Within HSE06+D3(BJ)//r2SCAN+rVV10, Cu2 cluster adsorbed on Si(111) with 1 ML H (H to top Si atom ratio of 1:1) (minimum-energy configuration found, non-reacted with the surface) (remark: the same calculation in r2SCAN+rVV10 missed its lab check; rests on an intact structure that is metastable against reacting with the surface) is found to have an Eb/n relative to isolated gas-phase atoms (positive = bound) of 1.66 eV. a 2-atom Mn cluster on bare monoclinic HfO2(-111) (lowest form found, unreacted with the surface) was studied in DFT-PBEsol (remark: the same calculation in r2SCAN+rVV10 missed its lab check), where its Eb/n relative to isolated gas-phase atoms (positive = bound) equals 1.97 eV.